Simulation summary

HSE06@PBE predicts that ordered In0.5Al0.5Sb(11-20) (space group P3m1, #156) (d_slab = 6.7 Å) has a calculated energy gap of 1.08 eV.
In the lab, bulk HfN (Fm-3m) shows a band gap of 0 eV (a metal, no gap). BLYP predicts that rocksalt HfN(001) (d_slab = 9.0 Å) has a calculated energy gap of 0.00 eV.
HSE06@PBE gives Al4GeO8 (space group C2/m) a calculated energy gap of 5.91 eV.
Experiment gives NbN (δ, cubic, Fm-3m) a band gap of 0 eV (a metal, no gap). revPBE gives WC-type NbN (space group P-6m2, #187) a calculated energy gap of 0.00 eV.
In the lab, SnO2 (phase not stated) shows a band gap of 3.5 eV (approximate value, undoped n-type). HSE predicts that anatase-type SnO2(001) (d_slab = 20.8 Å) (remark: doubtful: the step to a band edge, which was taken from another method's bands, may not hold here) has a calculated energy gap of 1.27 eV.
LDA gives BiSbS2Te (space group P2/m, #10) a calculated energy gap of 0.51 eV.
GGA-PBEsol gives Ba2AgSb(110) (space group Fm-3m, #225) (d_slab = 11.6 Å) a calculated energy gap of 0.16 eV.
HSE06@PBE gives CuPt-ordered Ga0.5Al0.5As(11-20) (space group R3m, #160) (d_slab = 4.0 Å) a calculated energy gap of 2.39 eV.
HSE06@PBE gives K3AuGe4 (space group Pmmn, #59) a calculated energy gap of 1.12 eV.
GGA-PBEsol predicts that Ge3Si2C(010) (space group Cm, #8) (d_slab = 7.2 Å) has a calculated energy gap of 0.16 eV.
HSE06@PBE gives CsRbO6Cl2 (space group R3m) a calculated energy gap of 7.04 eV.
In the lab, bulk AlP (F-43m) shows a band gap of 2.45 eV (300 K). HSE gives wurtzite AlP(11-20) (space group P63mc, #186) (d_slab = 5.8 Å) a calculated energy gap of 2.01 eV.
PBE0 gives CuAg3I4 (space group P-43m) a calculated energy gap of 3.11 eV.
HSE gives RbMg2AsS (space group I-4m2, #119) a calculated energy gap of 1.60 eV.
r²SCAN+D4 gives ordered KBr0.5Cl0.5 (space group P4/mmm, #123) a calculated energy gap of 5.19 eV.
Measurements on bulk AlN (zinc blende, F-43m) find a band gap of 5.34 eV (indirect). GGA-PBEsol predicts that the (110) surface of AlN (space group F-43m) (13.9 Å film) has a calculated energy gap of 2.64 eV.
When bulk MoRe (phase not stated) is measured, the band gap is 0 eV (a metal, no gap). GGA-PBEsol predicts that MoRe(10-10) (space group R-3m, #166) (d_slab = 6.4 Å) has a calculated energy gap of 0.00 eV.
GGA-PBEsol predicts that InCl(001) (space group Cmcm, #63) (d_slab = 6.8 Å) has a calculated energy gap of 1.99 eV.
GGA-PBE gives InGaAl2O6 (space group R3) a calculated energy gap of 2.95 eV.
PBEsol0 predicts that ordered Cd0.25Hg0.75Te (space group P-43m, #215) has a calculated energy gap of 1.04 eV.
LDA predicts that Fe4SiGeO8 (space group F-43m, #216) has a calculated energy gap of 0.00 eV.
LDA+SOC predicts that a freestanding sheet of MoSeTe (space group P63mc, #186) (layer number N = 1) has a calculated energy gap of 1.17 eV.
revPBE+D3(BJ) gives ordered Cd0.5Mg0.5Te (space group I-42d, #122) a calculated energy gap of 1.66 eV.
GGA-PBEsol predicts that Hf2Mo2CN (space group Cmmm) has a calculated energy gap of 0.00 eV.